Calculated properties

| formula | symmetry | system | method | remark | result |
|---|---|---|---|---|---|
| NiSn2 | R-3m | on the lattice of AuSn2 | DFT (LDA) | doubtful | average band velocity magnitude at EF 7.729 10⁵ m/s |
| Cd2Si | Fm-3m | - | DFT (LDA) | - | lowest Γ-point phonon frequency excluding acoustic modes (imaginary reported as negative) 105.7 1/cm |
| AlCoIrZr | F-43m | - | DFT-r2SCAN | without LO-TO splitting | maximum zone-center phonon frequency (no LO-TO splitting) 284 1/cm |
| AlTi2 | P63/mmc | - | vdW-DF3-opt2 | - | formation energy from the elements -0.3 eV atom⁻¹ |
| Mg2LaNbO6 | I4/m | - | vdW-DF | - | me* 0.35 m_e |
| Al5InAsSb5 | P3m1 | P = 6 GPa | B1WC | - | calculated direct band gap 1.639 eV |
| CuPt2NiCo2 | I4/mmm | - | PET-OMat-S (machine-learned potential) | - | formation energy from the elements -0.1 eV atom⁻¹ |
| ZnMgSrSi2 | I-4m2 | - | HSE12s | - | volume 21 A^3/atom |